Formula & Symmetry & Method & Predicted lowest 4f → 5d excitation energy of Eu²⁺ [eV] \\
\hline
ClHSr & P4/nmm, No. 129 & r²SCAN+U ΔSCF, scaled to measurement & 3.04 \\
ordered SrBr$_{1.6}$Cl$_{0.4}$ & P4/n, No. 85 & r²SCAN+U ΔSCF, scaled to measurement & 3.05 \\